First-principles data

formula; system; method; remark; result
TiN(111), with a full layer of O in the places of the next N, and H on one O in three; (1,3-cyclohexadiene)(p-cymene)ruthenium adsorbed, 0.93 nm² cell; r2SCAN+rVV10; crowded by its periodic images; "shortest Ru–H distance between the molecule and the surface (Ru in the molecule, H in the surface) 2.70 Å; Q_Bader(adsorbate) 0.05 e"
native-oxide model for ruthenium consisting of a disordered RuO2 layer on Ru(0001) with 3.8 OH per square nanometre; bis(ethylcyclopentadienyl)ruthenium adsorbed, 1.57 nm² of surface per supercell; r2SCAN+rVV10; one patch of a glass that a learned potential made; "shortest Ru–H distance between the molecule and the surface (Ru in the molecule, H in the surface) 2.49 Å; Q_Bader(adsorbate) 0.17 e"
amorphous Si2N2O with surface coverages of 1.7 nm⁻² for NH2, 3.4 nm⁻² for OH and 3.4 nm⁻² for NH; bis(cyclopentadienyl)ruthenium adsorbed, 1.18 nm² of surface per supercell; r2SCAN+rVV10; "one patch of a glass that a learned potential made; the slab has a lower form"; "shortest Ru–H distance between the molecule and the surface (Ru in the molecule, H in the surface) 2.84 Å; Q_Bader(adsorbate) 0.04 e"
a-InGaZnO4 (6.9 OH/nm²); (1-ethyl-1,4-cyclohexadiene)(ethylbenzene)ruthenium adsorbed, 1.16 nm² of surface per supercell; r2SCAN+rVV10; "crowded by its periodic images; one patch of a glass that a learned potential made; the slab has a lower form"; "shortest Ru–H distance between the molecule and the surface (Ru in the molecule, H in the surface) 2.64 Å; maximum adsorption-induced Ru–C bond stretching in the molecule 4 %; Q_Bader(adsorbate) 0.05 e"